DFT results

Crystal, Symmetry, Method, Result
tetragonal KHCl₂, I4/mcm, DFT (PBEsol), cell volume per atom 23.1 Å³/atom
hexagonal ordered Al₁.₅Ga₀.₅YN₃, P-6m2, DFT-LDA, calculated E_g (direct) 1.507 eV